- NH4⁺-assisted cleavage by F⁻ of the Si–Ge bond in a SiH2(OH)-GeH3 cluster representing SiGe in water, extra explicit H2O: 3, etchant: 1 mol/L, preassociated, mechanism: associative: r2SCAN-D4/SMD//B3LYP-D4 (remark: this method missed its lab check) Gibbs energy of the reactant complex relative to the separated reactants (25 °C) 11.3 kJ/mol, Gibbs energy of the first transition state relative to the separated reactants (Si-F forms, 25 °C) 38.1 kJ/mol, Gibbs energy of the first intermediate relative to the separated reactants (adduct, 25 °C) 30.9 kJ/mol, Gibbs energy of the second transition state relative to the separated reactants (Si-Ge breaks, 25 °C) 39.6 kJ/mol, Gibbs energy of the second intermediate relative to the separated reactants (with the bond broken and a new group on the center, 25 °C) 21.5 kJ/mol, Gibbs energy of the third transition state relative to the separated reactants (H transfer, 25 °C) 12.9 kJ/mol
- wurtzite GaN co-doped with Mg (8.33% of cation sites) and Si (8.33% of cation sites), (0001) growth plane, +2% biaxial strain, disorder represented by a single quasi-random Ga40Mg4Si4N48 supercell: PBEsol (remark: not checked against measurements) lattice constant a 3.239 Å, lattice constant c 5.118 Å
- Al on Hf's site near the interface of monoclinic HfO2(001) on amorphous SiO2, 0.6 Å into the monoclinic HfO2 layer from interface 2, 7-fold coordinated by O: HSE06 (remark: one site in one model; this method missed its lab check) isotropic O-17 hyperfine coupling of the atom with the most spin (charge state 0) -66.4 MHz
- amorphous In-Ga-Zn-O (In:Ga:Zn = 3:1:2), O atom (bonded to 1 Ga and 2 Zn; 3.87 Å from the defect) at interstitial H (charge -1; as a hydroxyl; nearest metals Ga at 2.3 Å, Zn at 2.5 Å, In at 2.6 Å, In at 2.8 Å and Zn at 2.8 Å): HSE06 on r2SCAN geometries (remark: such values missed their lab check; a learned potential made the glass; it may ionize in a larger cell; metals trap two of the electrons, and in HSE06 such forms are almost never as stable as charge +1) quadrupole coupling C_Q of ¹⁷O 4.24 MHz